Simulation summary

According to DFT (r2SCAN), tetragonal Ba₃YB₂₄ (space group P4/mmm, no. 123) has a volume of 10.7 Å³/atom.
According to hybrid DFT (HSE06), orthorhombic TaCrAl (space group Amm2, no. 38) has a calculated band gap of 0.00 eV.
According to DFT (r2SCAN), monoclinic K₄In₂Si₈O₂₁ (space group P2₁/c, no. 14) has an elastic constant (C11) of 75.3 GPa, an elastic constant (C12) of 27.3 GPa, an elastic constant (C13) of 23.5 GPa, an elastic constant (C22) of 150 GPa, an elastic constant (C23) of 41.2 GPa and an elastic constant (C33) of 116 GPa.
According to r2SCAN+rVV10, rhombohedral Ba₂AsAt (space group R3̄m, no. 166) has a field gradient Vzz (Ba) of 3.40 ×10²¹ V/m², a field gradient's asymmetry (Ba) of 0.00, a quadrupole coupling size (Ba) of 19.4 MHz, a highest NQR line (Ba) of 9.69 MHz, a field gradient Vzz (As) of 2.86 ×10²¹ V/m² and a field gradient's asymmetry (As) of 0.00.
At the r2SCAN shifted to the HSE06 gap level, Ba8HfTi7O24 (space group I4mm) shows a refractive index at long wavelengths of 2.21, an electronic permittivity of 4.88, a refractive index at 589 nm of 2.28, a birefringence at long wavelengths of 0.037, a birefringence at 589 nm of 0.054 and a Abbe number of 22.
According to r2SCAN+rVV10, Fr2SCl6 (space group Fm-3m) has a distance to the next valence band of 0.31 eV.
According to DFT (r2SCAN), rhombohedral Sr₂Pd₆BP (space group R3̄m, no. 166) (remark: metallic, and in good metals electrons carry most of the heat) has a bulk over shear modulus of 3.72, a longitudinal sound speed of 4.38 km/s, a transverse sound speed of 1.95 km/s, a mean sound speed of 2.20 km/s, a Debye temperature of 250 K and a minimum lattice thermal conductivity of 0.67 W/(m K).
At the r2SCAN+rVV10 level, triclinic C₃₂H₃₄N₄O₁₀ (space group P1̄, no. 2) shows a volume of 9.0 Å³/atom.
At the DFT (r2SCAN) level, cubic CuCo₄GaSe₈ (space group F4̄3m, no. 216) shows a mean electron mass of 0.73 m_e.
According to DFT (r2SCAN), orthorhombic Pb₂CdUO₈ (space group Cmmm, no. 65) has an energy of formation of -1.77 eV/atom.
At the DFT (r2SCAN) level, tetragonal LaScTaIr₂ (space group I4̄m2, no. 119) (remark: metallic, and in good metals electrons carry most of the heat) shows a bulk over shear modulus of 3.91, a longitudinal sound speed of 4.03 km/s, a transverse sound speed of 1.76 km/s, a mean sound speed of 1.99 km/s, a Debye temperature of 213 K and a minimum lattice thermal conductivity of 0.54 W/(m K).
According to DFT (r2SCAN), orthorhombic La₃Mg₃In₈ (space group Immm, no. 71) has an electrons per atom (filled shells, La 5d) of 2.3, a band centre from the Fermi level (filled shells, La 5d) of -1.93 eV, an electrons per atom (filled shells, La 4f) of 0.1, a band centre from the Fermi level (filled shells, La 4f) of -1.30 eV, an electrons per atom (filled shells, In 5s) of 1.1 and a band centre from the Fermi level (filled shells, In 5s) of -5.97 eV.